DFT results

Rh5PtAl6 [No. 12] / r2SCAN / D(E) averaged from about 0.4 eV below to about 0.4 eV above E_F 0.314 states/eV per atom
Mg5In [R32], (10-10) surface, 9.5 Å film / HSE06 (remark: doubtful: it includes the strain energy of another functional's geometry) / surface energy 0.7 J/m^2
TaMnCo2 [Fm-3m], Mo substituting for Mn, 1 in 8 / LDA (remark: doubtful: it includes the strain energy of another functional's geometry) / substitution energy 0.8 eV
CoAuSn2 [No. 164] / HSE06 / D(E) averaged from about 0.4 eV below to about 0.4 eV above E_F 0.400 states/eV per atom
Fe2Co5Ge [No. 55], (100) facet, t_film = 12.2 Å / HISS (remark: doubtful: it includes the strain energy of another functional's geometry) / surface energy 1.8 J/m^2
Mg5Cu, film with its surfaces parallel to the (10-10) planes, thickness ≈ 9 Å, indexed as {11-20} in the underlying hexagonal cell / r2SCAN / computed electronic band gap 0.0 eV
NaBe4As3 [No. 166], neutral Be monovacancy (V_Be) (4-fold site), simulation box of 32 atoms / SCAN / computed width of the largest electronic gap close to E_F 0.845 eV / computed HOMO-LUMO energy gap ΔE_HL 0.000 eV
Nb2Si [No. 140], (101) facet, t_film = 5.9 Å / r2SCAN / computed electronic band gap 0.0 eV
FePd5, film with its surfaces parallel to the (010) planes, thickness t ≈ 11 Å / HSE03 / magnetic moment per atom 0.9 μ_B/atom
YScAl2N4 [No. 160], (11-20) facet, t_film = 7.8 Å / vdW-DF3-opt1 / EA 2.7 eV
La6ZnIn [No. 139], (100) facet, t_film = 13.2 Å / HSE06 (remark: doubtful: it includes the strain energy of another functional's geometry) / surface energy 0.7 J/m^2
cinnabar-type mercury telluride, Bi atom occupying a Hg lattice site (Bi_Hg), substituted fraction x = 1/12 / HSE06 (remark: doubtful: it includes the strain energy of another functional's geometry) / substitution energy 0.8 eV
BaNiGe2 [No. 11] / r2SCAN / mean atomic volume 22 Å³/atom
KLiRhF6 [No. 149], (11-20) facet, t_film = 10.5 Å / r2SCAN / surface energy 0.8 J/m^2
Zr20AlSn11 [No. 38] / r2SCAN / a 11.60 angstrom / lattice constant b 14.70 angstrom / unit cell dimension c 8.502 angstrom
2H-BaNiO3 [P63/mmc], Re substituting for Ni, 1 in 6 / r2SCAN (remark: doubtful) / substitution energy -2.5 eV